DFT results

crystal & system & theory & remark & result \\
\hline
Hf$_{0.5}$Zr$_{0.5}$O$_{2}$ with the monoclinic P21/c structure, Ni acceptors on 9.38% of the cation sublattice, O-site vacancies (4.69%) providing charge compensation & stress-free, one quasi-random Zr15Hf14Ni3O61 cell & r2SCAN & not checked against measurements & theoretical band gap (counting any defect levels) 2.18 eV \\
charge-compensated La/Al co-doped polar orthorhombic ZrO$_{2}$ (Pca2_1) with La on 3.12% and Al on 3.12% of cation sites and vacancies on 1.56% of O sites & stress-free, one quasi-random Zr30LaAlO63 cell & HSE06 on r²SCAN+rVV10 geometries & not checked against measurements & theoretical band gap (counting any defect levels) 4.98 eV \\
GaN (wurtzite), Zn content 6.25% and Mo content 2.08% of cation sites & stress-free, one quasi-random Ga44Zn3MoN48 cell & HSE06 & this method missed its lab check & theoretical band gap (counting any defect levels) 2.05 eV \\
CaZrO$_{3}$ in its perovskite form & (111) film at -2% biaxial strain, space group P21/c & DD-PBE0 on r²SCAN+rVV10 geometries & not checked against measurements & theoretical band gap 6.04 eV \\
Ge-substituted Pca2₁ Hf$_{0.5}$Zr$_{0.5}$O$_{2}$, 6.25% of cation sites & clamped to the polar phase's (001) plane at -3% biaxial strain, in its own lowest orientation, one quasi-random Hf15Zr15Ge2O64 cell & r²SCAN+rVV10 & not checked against measurements & theoretical band gap (counting any defect levels) 4.41 eV \\
Ti-doped t-Hf$_{0.5}$Zr$_{0.5}$O$_{2}$ (P42/nmc, 3.12% Ti on cation sites) & stress-free, one quasi-random Zr16Hf15TiO64 cell & r2SCAN & not checked against measurements & theoretical band gap (counting any defect levels) 3.94 eV \\
AlN (wurtzite), Ca content 16.7% and Zr content 16.7% of cation sites & stress-free, one quasi-random Al32Ca8Zr8N48 cell, uniform polarization reversal through the layered hexagonal structure & HSE06 on r²SCAN+rVV10 geometries & - & theoretical band gap (at the transition state) 1.73 eV \\
Sn-substituted Pbca HfO$_{2}$ (antipolar orthorhombic), Sn/(all cations) = 3.12% & stress-free, one quasi-random Hf31SnO64 cell & LDA & not checked against measurements & theoretical band gap (counting any defect levels) 3.98 eV \\
AbA/BaB/AbA-stacked 3-layer WS$_{2}$ & sites lettered from the bottom, anions in capitals & r²SCAN+rVV10 & not checked against measurements & theoretical band gap 1.37 eV \\
anatase TiO$_{2}$:Sc (2 Sc replacing Ti, 1 O vacancy, 24-formula-unit cell) & lowest arrangement found, stress-free, space group Pmm2 & DD-PBE0 on r²SCAN+rVV10 geometries & not checked against measurements & theoretical band gap 3.66 eV \\
Ge-substituted Pca2₁ ZrO$_{2}$, 6.25% of cation sites & clamped to the polar phase's (001) plane at -2% biaxial strain, in its own lowest orientation, one quasi-random Zr30Ge2O64 cell & HSE06 on r²SCAN+rVV10 geometries & not checked against measurements & theoretical band gap (counting any defect levels) 5.37 eV \\
Hf$_{0.5}$Zr$_{0.5}$O$_{2}$ (polar orthorhombic Pca2₁) doped with Sr on 3.12% of the cation sublattice and charge-balanced by vacancies on 1.56% of O sites & (111) film at 0% biaxial strain, one quasi-random Zr16Hf15SrO63 cell & HSE06 on r²SCAN+rVV10 geometries & not checked against measurements & theoretical band gap (counting any defect levels) 5.16 eV \\
tetragonal (P42/nmc) ZrO2 with Sn on 3.12% of the cation sites and uncompensated vacancies on 1.56% of the O sites & stress-free, one quasi-random Zr31SnO63 cell & HSE06 & not checked against measurements & theoretical band gap (counting any defect levels) 3.96 eV \\
dual cation-doped m-ZrO$_{2}$ (P21/c) with Al on 12.5% and Si on 6.25% of cation sites and charge-compensating vacancies on 3.12% of O sites & stress-free, one quasi-random Zr26Al4Si2O62 cell & HSE06 & not checked against measurements; the monoclinic phase is strongly distorted & theoretical band gap (counting any defect levels) 5.46 eV \\
rutile TiO2 & (101) film clamped to the lattice of MoO2, space group P1 & HSE06 on r²SCAN+rVV10 geometries & not checked against measurements & theoretical band gap 3.64 eV \\
rutile TiO$_{2}$ with 2 Al_Ti and 1 V_O per 8-f.u. cell & lowest arrangement found, (101) film strained 50% of the way to the lattice of RuO2, space group P1 & DD-PBE0 on r²SCAN+rVV10 geometries & not checked against measurements & theoretical band gap 3.78 eV \\
zinc blende Al$_{0.83}$Sc$_{0.17}$N doped with 2.08% In on the cation sites & stress-free, one quasi-random Al39Sc8InN48 cell & HSE06 on r²SCAN+rVV10 geometries & this method missed its lab check & theoretical band gap (counting any defect levels) 4.27 eV \\
antipolar orthorhombic (Pbca) ZrO2 with Ca on 9.38% of the cation sites and compensating vacancies on 4.69% of the O sites & stress-free, one quasi-random Zr29Ca3O61 cell & r2SCAN & not checked against measurements & theoretical band gap (counting any defect levels) 4.19 eV \\
(111)-stacked superlattice of SrO and BaO, both in the sodium chloride structure & 2 and 1 cation planes in turn, stress-free, space group P-3m1 & PBEsol & not checked against measurements & theoretical band gap 2.65 eV \\
Hf$_{0.5}$Zr$_{0.5}$O$_{2}$ with the monoclinic P21/c structure, Dy acceptors on 6.25% of the cation sublattice, O-site vacancies (1.56%) providing charge compensation & stress-free, one quasi-random Hf15Zr15Dy2O63 cell & HSE06 & not checked against measurements; 4f levels left out & theoretical band gap (counting any defect levels) 5.35 eV \\
AlN (wurtzite), Mg content 37.5% and Mo content 12.5% of cation sites & stress-free, one quasi-random Al24Mg18Mo6N48 cell & HSE06 & this method missed its lab check; an electronic state is unsure & theoretical band gap (counting any defect levels) 0.75 eV \\
Hf$_{0.5}$Zr$_{0.5}$O$_{2}$ (polar orthorhombic Pca2₁) doped with La on 6.25% of the cation sublattice and charge-balanced by vacancies on 1.56% of O sites & (001) film at +3% biaxial strain, one quasi-random Hf15Zr15La2O63 cell, uniform polarization reversal with oxygen crossing the cation planes, through Pbcm & HSE06 on r²SCAN+rVV10 geometries & - & theoretical band gap (at the transition state) 4.63 eV \\
wurtzite Al$_{0.75}$Sc$_{0.25}$N alloyed with Si at 8.33% of the metal sites and C at 8.33% of the non-metal sites & stress-free, one quasi-random Al32Sc12Si4C4N44 cell & PBEsol & the same calculation in HSE06 missed its lab check & theoretical band gap (counting any defect levels) 2.44 eV \\
Ce-doped t-HfO$_{2}$ (P42/nmc, 25% Ce on cation sites) & stress-free, one quasi-random Hf24Ce8O64 cell & r2SCAN & not checked against measurements; the tetragonal cell is distorted, and is tetragonal only on average & theoretical band gap (counting any defect levels) 2.23 eV \\
Si-doped t-HfO$_{2}$ (P42/nmc, 9.38% Si on cation sites) & stress-free, one quasi-random Hf29Si3O64 cell & HSE06 & not checked against measurements; the tetragonal cell is distorted, and is tetragonal only on average & theoretical band gap (counting any defect levels) 6.16 eV \\
tetragonal P42/nmc ZrO$_{2}$ with In substituting 6.25% of the cation sites and charge-compensating vacancies on 1.56% of the O sites & clamped to the polar phase's (111) plane at 0% biaxial strain, in its own lowest orientation, one quasi-random Zr30In2O63 cell & r²SCAN+rVV10 & not checked against measurements & theoretical band gap (counting any defect levels) 4.15 eV \\
tetragonal P42/nmc ZrO$_{2}$ with La substituting 6.25% of the cation sites and charge-compensating vacancies on 1.56% of the O sites & clamped to the polar phase's (001) plane at -2% biaxial strain, in its own lowest orientation, one quasi-random Zr30La2O63 cell & LDA & not checked against measurements & theoretical band gap (counting any defect levels) 3.84 eV \\
Si-doped Pbcn Hf$_{0.5}$Zr$_{0.5}$O$_{2}$ (18.8 cat.% Si) & stress-free, one quasi-random Hf13Zr13Si6O64 cell & HSE06 on r²SCAN+rVV10 geometries & not checked against measurements & theoretical band gap (counting any defect levels) 5.48 eV \\
Mg-Ta co-doped h-BN-like AlN (16.7% Mg, 8.33% Ta of cation sites), constrained to be planar & clamped to the wurtzite phase's (0001) plane at +2% biaxial strain, one quasi-random Al36Mg8Ta4N48 cell & LDA & the same calculation in HSE06 missed its lab check & theoretical band gap (counting any defect levels) 0.53 eV \\
wurtzite AlN with Y on 8.33% of the cation sites & (0001) film at -3% biaxial strain, one quasi-random Al44Y4N48 cell & PBEsol & the same calculation in HSE06 missed its lab check & theoretical band gap (counting any defect levels) 3.67 eV \\
h-BN-like GaN with 12.5% Hf and 4.17% compensating vacancies on the cation sublattice, constrained to be planar & stress-free, one quasi-random Ga40Hf6N48 cell & r2SCAN & the same calculation in HSE06 missed its lab check & theoretical band gap (counting any defect levels) 1.90 eV \\
polar orthorhombic (Pca21) Hf0.5Zr0.5O2 with Ti on 6.25% of the cation sites & (111) film at +1% biaxial strain, one quasi-random Hf15Zr15Ti2O64 cell, uniform polarization reversal through the tetragonal structure & HSE06 on r²SCAN+rVV10 geometries & - & theoretical band gap (at the transition state) 4.89 eV \\